Simulation summary

PBEsol + Boltzmann transport predicts that PRuTi (P-62m, No. 189) (remark: the same calculation in r2SCAN missed its lab check; the phonons aren't converged; the lattice has imaginary phonons at 295 K in one or more functionals; the mean free path is too short for Boltzmann transport to be reliable) has a phonon-limited electrical resistivity along a at 673 K of 847 μΩ-cm, a c-axis phonon-limited resistivity at 673 K of 248 μΩ-cm and a direction-averaged phonon-limited resistivity at 673 K of 469 μΩ-cm.